Simulation summary

At the DFT-PBEsol level, Cd2HgZn2Te5 (R3m) shows a bulk modulus of 44 GPa.
At the SevenNet-l3i5 (machine-learned potential) level, MgPdNiIn (F-43m) shows a bulk modulus of 114 GPa.
According to PET-OMat-S (machine-learned potential), In4GaAs2Sb3 (R3m) has a bulk modulus of 41 GPa.
According to r2SCAN+rVV10, Hf4S3Se3Te2 (P3m1) has a bulk modulus of 33 GPa.
According to PET-OMAD-S (machine-learned potential), B1 CsI has a bulk modulus of 9 GPa. In the lab, CsI (phase not stated) shows a bulk modulus of 12.6 GPa (298 K, adiabatic, from single-crystal elastic constants, ultrasonic).
At the DFT-PBEsol level, Cd5OS4 (I-4m2) shows a bulk modulus of 68 GPa.
According to DFT-PBEsol, PtZnAg2 (P-6m2) has a bulk modulus of 154 GPa.
According to DFT-PBEsol, La4CdNiO4 (Cmmm) has a bulk modulus of 60 GPa.